Simulation summary

Calculations on the aqueous HF/acetic acid etch step that breaks the Si-O bond of the SiO₂ model cluster Si(OSiH₃)₂F-OSiH₃ (3 further explicit waters, etchant at 1 mol/L, its parts already together, an alternative to the lowest path found, associative path) with ωB97M-V/SMD//B3LYP-D4 (remark: this method missed its lab check) yield a ΔG‡(25 °C, largest rise from reactants or any earlier minimum) of 45.9 kJ mol⁻¹.

Calculations on GaCl₂(H₂O)–SbH₂ + H2O (aqueous Ga–Sb cleavage, GaSb cluster model) (3 further explicit waters, in pure water, hydrolysis) with PBE0-D3(BJ)/SMD//B3LYP-D4 (remark: this method missed its lab check; the metal has fewer neighbors than in many solids, so may react far more easily than its film; the metal may hold too few waters; ωB97M-V's barriers on metals are below measured ones) yield a ΔG‡(25 °C, largest rise from reactants or any earlier minimum) of 88.9 kJ mol⁻¹ and a log10 of the pseudo-first-order Eyring rate constant per bond in s⁻¹ at 25 °C in pure water of -2.8.

Calculations on the aqueous-phase scission of the Si-O linkage by HF₂⁻ in the Si(CH₃)₃-OH cluster representing an organosilicate low-κ dielectric (3 further explicit waters, etchant at 1 mol/L, direct path with no adduct) with r2SCAN-D4/SMD//B3LYP-D4 (remark: this method missed its lab check) yield a ΔG‡(25 °C, largest rise from reactants or any earlier minimum) of 78.5 kJ mol⁻¹ and a log10 of the reaction rate per bond in 1/s from the Eyring equation at 25 °C with 1 M etchant of -1.0.

Calculations on the aqueous cleavage of the Si-O bond of Si(OH)F2-OSiH3 (a cluster model of SiO2) by HF2⁻ (1 further explicit water, etchant at 1 mol/L, associative path) with DLPNO-CCSD(T)/CBS//B3LYP-D4 plus ωB97M-V/SMD solvation (remark: this method missed its lab check; with so few waters the separated reactants lie too high, so the etchant seems too reactive) yield a ΔG‡(25 °C, largest rise from reactants or any earlier minimum) of 41.6 kJ mol⁻¹ and a log10 of the reaction rate per bond in 1/s from the Eyring equation at 25 °C with 1 M etchant of 5.5.